First-principles data

Within DFT-PBEsol, a neutral Hf-on-Fe antisite defect (Hf_Fe) in HfFe4Pd (F-43m) (supercell of 24 atoms) is found to have a density of states within about 0.4 eV of the Fermi energy of 1.021 states/eV per atom, a spin polarisation near the Fermi level of -21.42 %, a total spin moment per cell of 26.87 μ_B and a maximum site-projected spin moment of 1.952 μ_B. Within DFT (LDA), a neutral As vacancy (V_As) (site 1 of 3) in ordered In0.6Al0.4As (C2/m) (supercell of 30 atoms) is found to have a density of states within about 0.4 eV of the Fermi energy of 0.377 states/eV per atom. Within DFT (LDA), La4YGa5 (1 0 1) (P4/mmm) (film 10.8 angstroms in thickness) is found to have an E_vac − EF of 3.35 eV. VPdAu (I4mm) was studied in PBEsol+SOC, where its density of states within about 0.2 eV of the Fermi energy equals 0.996 states/eV per atom. NiCu3 (R-3m) was studied in DFT-PBEsol, where its volume equals 11.0 Å^3/atom. Within DFT-HSE06, molybdenum hemicarbide (11-20) (R-3m) (film 8.9 angstroms in thickness) (remark: doubtful: it includes the strain energy of another functional's geometry) is found to have a surface energy of 3.51 J/m2. Within OFR2, a C substitutional on N (C_N) in La2NiN2 (I4/mmm) (1 out of 10) (remark: doubtful: it includes the strain energy of another functional's geometry) is found to have a substitution energy E_sub of 2.88 eV. Within DFT-HSE06, a P substitutional on N (P_N) (site 2 of 2) in magnesium carbodiimide (Pnma) (1 out of 16) is found to have a substitution energy E_sub of 3.43 eV. A Se substitutional on Cu (Se_Cu) (site 1 of 2) in kesterite-type copper zinc tin sulphide (1 out of 8) was studied in DFT-HSE06 (remark: doubtful: a hybrid seldom loses a moment, so this one has probably kept a false state from its start), where its computed widest DOS gap near the Fermi level EF equals 1.007 eV, its computed energy of the lowest unoccupied state relative to the highest occupied state equals 0.000 eV, its total spin moment per cell equals 0.000 μ_B and its maximum site-projected spin moment equals 0.000 μ_B. Within DFT-r2SCAN, Fe substituting for Co in CoAuSn6 (R-3) (1 in 4) is found to have a substitution energy E_sub of 0.69 eV. A Ni substitutional on Zn (Ni_Zn) (site 1 of 2) in Mg3Cd2Zn2O7 (Cm) (1 out of 6) was studied in DFT-PBEsol (remark: doubtful: the moment doesn't fit the electron count, so bands are partly filled on this k-mesh), where its total spin moment per cell equals 2.111 μ_B and its maximum site-projected spin moment equals 1.551 μ_B. Within DFT-PBEsol, MgHf2Ni4Al (10-10) (P-3m1) (film 7.1 angstroms in thickness) is found to have a surface energy of 2.50 J/m2. Mo4WAl (C2/m) was studied in EAM (force field), where its volume equals 16.0 Å^3/atom. Y4Au5In (1 1 0) (P4/mmm) (film 10.0 angstroms in thickness) was studied in DFT-PBEsol, where its density of states within about 0.2 eV of the Fermi energy equals 0.716 states/eV per atom. Within DFT-HSE06, the (11-20) surface of In2Ga3AsSb4 (R3m) (6.6 Å film) is found to have a computed bandgap of 0.68 eV. A 2D slab of ordered ZrSnS3.5Se0.5 (Pm) (thickness 1 layer) was studied in r2SCAN+rVV10, where its EA equals 6.19 eV.